According to HSEsol, Ba₂CaS₃ (Immm) has a theoretical band gap of 3.02 eV.